r²SCAN+U gives triclinic Mg$_3$Fe$_2$O$_5$ in No. 2 a formation enthalpy of -2.39 eV atom⁻¹.